Computed values

Calculations on Sb$_{2}$RuFeO$_{6}$ (#12) (20 GPa) with HSE03 (remark: doubtful) yield a max. atomic spin moment m$_{s}$ of 1.353 μ_B.
Calculations on a sheet of FeCl2 (on the lattice of MgCl2) with AM05 yield a density of states N(E) averaged over approximately E$_{F}$ ± 0.2 eV of 1.206 states/eV per atom, a spin polarization near the Fermi level of -100 % and a max. atomic spin moment m$_{s}$ of 3.590 μ_B.
Calculations on VSn$_{2}$S$_{3}$Se$_{3}$ (#156) with PBE+D3(BJ) yield a density of states N(E) averaged over approximately E$_{F}$ ± 0.2 eV of 0.245 states/eV per atom, a spin polarization near the Fermi level of 74.61 % and a max. atomic spin moment m$_{s}$ of 1.197 μ_B.
With DFT (PBEsol), we obtain for InBN$_{2}$ (#115) a K$_{0}$ of 219 GPa.